Computed values

[r²SCAN] half-Heusler ZrIrAs: k²_max (thickness-shear mode) = 0.5 %, maximum e31,f of a clamped film = 0.31 C m⁻², maximum thin-film energy harvesting figure of merit = 0.5 GPa
[r²SCAN with spin–orbit coupling] AgP3S6 [P2/c], valence-band holes: Seebeck coefficient (1e+18 cm⁻³ doping, 900 K) = 768 μV K⁻¹, Seebeck coefficient (1e+19 cm⁻³ doping, 900 K) = 570 μV K⁻¹, Seebeck coefficient (1e+20 cm⁻³ doping, 900 K) = 372 μV K⁻¹, Seebeck coefficient (1e+21 cm⁻³ doping, 900 K) = 179 μV K⁻¹
[HSE] DyNiSb [F-43m], valence-band holes: Seebeck coefficient (1e+18 cm⁻³ doping, 900 K) = 72 μV K⁻¹, Seebeck coefficient (1e+19 cm⁻³ doping, 900 K) = 197 μV K⁻¹, Seebeck coefficient (1e+20 cm⁻³ doping, 900 K) = 201 μV K⁻¹, Seebeck coefficient (1e+21 cm⁻³ doping, 900 K) = 71 μV K⁻¹
[HSE06 with spin–orbit coupling] LiSrBi [Pnma], valence-band holes: maximum power factor divided by relaxation time at 300 K = 2.7 ×10¹⁰ W/(m K² s), maximum power factor divided by relaxation time at 600 K = 8.4 ×10¹⁰ W/(m K² s), maximum power factor divided by relaxation time at 900 K = 15 ×10¹⁰ W/(m K² s)